Q: What does RPBE ΔSCF on r2SCAN+rVV10 geometries give for a surface Cu atom (bonded to 2 H and 9 Cu; 0.1 Å above the adsorbate-free surface's top heavy atom; one of 2 alike) beside reacted H2 (split into 2 × H (on Cu)) on clean Cu(111) (at a coverage of 1.14/nm²) (remark: other products may be lower)?
A: The BE(Cu 2p3/2) relative to the Fermi edge with single-line experimental calibration is 932.75 eV and the EB(Cu 2p3/2) − EB(substrate Cu 2p3/2) is -0.06 eV.